Computed values

RbAsTe2 [R3m] by DFT (LDA) -> hole eff. mass (directional harmonic avg.) 0.766 m_0